{"compound": "Co₄Fe₃Si", "space_group": "No. 139", "system": "neutral cobalt vacancy (V_Co), 32-atom simulation cell, with respect to the elemental phases", "method": "DFT-PBEsol", "defect formation energy [eV]": 1.34}
{"compound": "Pd3Sn", "space_group": "I4/mmm", "method": "DFT-r2SCAN", "lattice constant a [Å]": 4.098, "lattice constant c [Å]": 7.623, "density [g/cm³]": 11.36, "mean distance to the nearest neighbour [Å]": 2.798, "shortest distance between two atoms [Å]": 2.798}
{"compound": "FeNb₂Te₆", "space_group": "No. 12", "method": "rVV10", "volume [Å³/atom]": 27.9}
{"compound": "NbAs2", "space_group": "C2/m", "system": "Mn substituting for Nb, 1 in 16", "method": "DFT-r2SCAN", "remark": "doubtful: the moment doesn't fit the electron count, so bands are partly filled on this k-mesh", "net spin moment of the cell [μB]": 2.481, "largest spin moment on one atom [μB]": 3.413}
{"compound": "ordered In₀.₂₅Ga₀.₇₅(100) surface", "space_group": "No. 139", "system": "10.2 Å slab", "method": "HISS", "remark": "doubtful: it includes the strain energy of another functional's geometry", "surface energy [J/m2]": 0.55}
{"compound": "silver arsenate (Ag₃AsO₄)", "space_group": "No. 218", "system": "substitutional titanium impurity at the arsenic site (Ti_As), substitution level 1/4", "method": "MS-PBEl", "substitution energy [eV]": -3.80}
{"compound": "θ-tantalum nitride", "space_group": "No. 187", "system": "substitutional potassium impurity at the tantalum site (K_Ta), substitution level 1/18", "method": "BEEF-vdW", "density of states within about 0.4 eV of the Fermi level [states/eV per atom]": 0.267}
{"compound": "Ta2VSi2", "space_group": "P4/mbm", "system": "(100) surface, 12.9 Å film", "method": "DFT-r2SCAN", "surface energy [J/m2]": 2.75}
{"compound": "HgMgSeTe", "space_group": "No. 25", "system": "neutral magnesium vacancy (V_Mg), 32-atom simulation cell, with respect to the elemental phases", "method": "DFT-HSE06", "remark": "doubtful: it includes the strain energy of another functional's geometry", "defect formation energy [eV]": 4.74}
{"compound": "CdSe₃Sn₂", "space_group": "No. 139", "method": "DFT (LDA)", "density of states within about 0.4 eV of the Fermi level [states/eV per atom]": 0.134}
{"compound": "Mo₂NbSe₆", "space_group": "No. 8", "method": "DFT (LDA)", "density of states within about 0.2 eV of the Fermi level [states/eV per atom]": 0.415}
{"compound": "Ba2IrNiZn6", "space_group": "R-3m", "method": "PET-OMat-S (machine-learned potential)", "energy of formation [eV/atom]": -0.29}
{"compound": "delafossite silver indium oxide", "space_group": "No. 166", "system": "substitutional hafnium impurity at the indium site (Hf_In), substitution level 1/7", "method": "DFT (LDA)", "remark": "doubtful: it includes the strain energy of another functional's geometry", "substitution energy [eV]": -4.91}
{"compound": "Al₄CoNiRu₂(100) surface", "space_group": "No. 139", "system": "10.4 Å slab", "method": "DFT-PBEsol", "density of states within about 0.2 eV of the Fermi level [states/eV per atom]": 0.660}
{"compound": "AlN₂Ti", "space_group": "No. 122", "system": "neutral aluminum vacancy (V_Al), cell size N_atoms = 32", "method": "DFT-PBEsol", "density of states within about 0.4 eV of the Fermi level [states/eV per atom]": 0.434}
{"compound": "HfLa₃Sb₅", "space_group": "No. 193", "system": "neutral antimony on the hafnium site (Sb_Hf), 36-atom simulation cell, with respect to the elemental phases", "method": "MS0", "remark": "doubtful: it includes the strain energy of another functional's geometry", "defect formation energy [eV]": 2.57}
{"compound": "AgCl₆InRb", "space_group": "No. 5", "system": "neutral native silver interstitial (Agᵢ), cell size N_atoms = 27", "method": "DFT-HSE06", "remark": "doubtful: the average over energy may be far from the value at the Fermi level itself, and can even change the other way", "density of states within about 0.4 eV of the Fermi level [states/eV per atom]": 0.365}
{"compound": "Al₂FeMn", "space_group": "No. 119", "system": "substitutional zinc impurity at the aluminum site (Zn_Al) (site 2 of 2), substitution level 1/18", "method": "PET-OMat-S (machine-learned potential)", "substitution energy [eV]": 0.58}
{"compound": "MgPd₈(100) surface", "space_group": "No. 139", "system": "8.3 Å slab", "method": "r2SCAN+SOC", "density of states within about 0.2 eV of the Fermi level [states/eV per atom]": 1.354}
{"compound": "HfPo(11-20) surface", "space_group": "No. 194", "system": "3.7 Å slab", "method": "DFT-HSE06", "work function [eV]": 3.58}
{"compound": "PtBr2I2", "space_group": "C2/m", "method": "HSE06+D3(BJ)", "calculated widest gap near the Fermi level [eV]": 0.913, "calculated gap between filled and empty levels [eV]": 0.913}
{"compound": "CaH₄Pt(100) surface", "space_group": "No. 71", "system": "9.6 Å slab", "method": "DFT-PBEsol", "surface energy [J/m2]": 0.64}
{"compound": "Ge₂Ni₂Np", "space_group": "No. 139", "method": "DFT-PBEsol", "remark": "not the ground state", "volume [Å³/atom]": 15.6}
{"compound": "Co₅Ni₄Rh₂Ru", "space_group": "No. 8", "method": "r2SCAN+rVV10", "remark": "doubtful: it includes the strain energy of another functional's geometry", "energy of formation [eV/atom]": 0.04}
{"compound": "YB6", "space_group": "Pm-3m", "system": "W substituting for Y, 1 in 4", "method": "rev-vdW-DF2", "remark": "doubtful: it includes the strain energy of another functional's geometry", "substitution energy [eV]": 5.89}
{"compound": "K3Na2I5", "space_group": "Immm", "system": "(010) surface, 6.8 Å film", "method": "DFT-HSE06", "mean distance to the nearest neighbour [Å]": 3.329, "distance between the film's outermost nuclei [Å]": 4.126, "shortest distance between two atoms [Å]": 3.157}
{"compound": "D022 NbPd3", "space_group": "I4/mmm", "system": "Cd substituting for Nb, 20% Cd", "method": "DFT-HSE06", "density of states within about 0.4 eV of the Fermi level [states/eV per atom]": 0.365}
{"compound": "F₇RbSc₂", "space_group": "No. 65", "method": "DFT-r2SCAN", "volume [Å³/atom]": 14.4}
{"compound": "β-diniobium carbide", "space_group": "No. 162", "system": "substitutional manganese impurity at the niobium site (Mn_Nb), substitution level 1/18", "method": "DFT-PBEsol", "substitution energy [eV]": 1.25}
{"compound": "TiRh3In2", "space_group": "P4/mmm", "method": "HSE12s", "calculated band gap [eV]": 0.00}
{"compound": "BaCa₂P₂", "space_group": "No. 164", "method": "DFT-r2SCAN", "elastic constant C44 [GPa]": 32.68, "Poisson's ratio (Hill average)": 0.258, "longitudinal speed of sound in a polycrystal [km/s]": 5.001, "transverse speed of sound in a polycrystal [km/s]": 2.857, "elastic Debye temperature [K]": 301.0}
{"compound": "Co₂CuRu₂", "space_group": "No. 8", "method": "DFT-HSE06", "calculated band gap [eV]": 0.00}